Calculated properties

Formula & Space group & Theory & Average volume per atom [Å3/atom] \\
\hline
Mg(IO₃)₂·4H₂O & P2₁/c & r²SCAN+rVV10 & 10.4 \\
Ca2Pt4Ga3Bi & P-4m2 & r2SCAN & 19.9 \\
Rh₇PtGa₄ intermetallic & P1̄ & r2SCAN & 14.0 \\
Yb₂Cu(BO₃)₂ & C2/m & r2SCAN & 10.7 \\
potassium lead neptunium selenide (K₂PbNpSe₄) & P2/m & r²SCAN+rVV10 & 30.3 \\
yttrium silver silicide (Y₂AgSi₂) & P4/mbm & r2SCAN & 20.9 \\
mercury vanadium bromide (HgVBr₃) & P1̄ & r²SCAN+U+rVV10 & 31.5 \\
Ca₂CuAu₃Ga₄ intermetallic & P4̄m2 & r2SCAN & 19.6 \\